Calculated properties

DFT-r2SCAN predicts that Pt on Hf's site in HfZrO4 [Pc] (polar orthorhombic phase, Hf and Zr in alternate (001) planes, charge -4) (remark: such values missed their lab check, which had only other elements) has an initial-state chemical shift of the zirconium 3d binding energy for one atom 3.0 Å from the centre of the defect, referenced to the perfect lattice of -0.92 eV, an initial-state chemical shift of the zirconium 3d binding energy for one atom 3.3 Å from the centre of the defect, referenced to the perfect lattice of -0.51 eV and an initial-state chemical shift of the zirconium 3d binding energy for one atom 3.9 Å from the centre of the defect, referenced to the perfect lattice of -0.63 eV.